Simulation summary

Crystal & Symmetry & System & Functional & Remark & Result \\
\hline
Sr$_2$HfZrN$_4$(010) & C2/m, no. 12 & 5.0 Å film & PBEsol & - & calculated band gap 0.18 eV \\
WMoN2 & P3m1 & (11-20) surface, 5.8 Å film & LDA & - & mean distance to the nearest neighbour 1.934 Å; distance between the film's outermost nuclei 4.581 Å; shortest distance between two atoms 1.897 Å \\
Y$_3$ThP$_8$ & Pm, no. 6 & - & PET-OMat-S (machine-learned potential) & - & highest zone-centre vibration of the computed cell 304.6 cm⁻¹ \\
tin(IV) selenide (SnSe$_2$) & P6$_2$22, no. 180 & (11-20)-oriented surface, 10.0 Å film & PBE & - & surface energy 0.25 J/m² \\
Pb4TeSSe2 & I4/mmm & - & LAK & - & electron effective mass 0.18 electron masses \\
L21 Co$_2$NiGe(110) & - & 5.9 Å film & PBEsol & doubtful & density of states within about 0.2 eV of the Fermi level 1.229 states/eV per atom \\
TiIrSi$_2$(010) & P2$_1$/m, no. 11 & 6.0 Å film & PBE & - & density of states within about 0.2 eV of the Fermi level 0.682 states/eV per atom \\
Li$_3$Al$_2$GaO$_6$ & C2/m, no. 12 & - & PBE & - & volume 8.6 Å³ per atom \\
WMo3S7Se & P3m1 & neutral Mo-on-W antisite, 48-atom cell, from the pure elements & r2SCAN+D3(BJ)-ATM & doubtful: it includes the strain energy of another functional's geometry & formation energy -0.22 eV \\
zircon-type BNbO$_4$(110) & - & 6.7 Å film & PW91 & - & ionization energy 7.78 eV \\
WMoSe2Te2 & Pm & - & LDA & - & calculated widest gap near the Fermi level 0.874 eV; calculated gap between filled and empty levels 0.874 eV \\
AlIn$_2$GaN$_4$ & P-42m, no. 111 & - & LDA (VWN) & - & calculated band gap 0.81 eV \\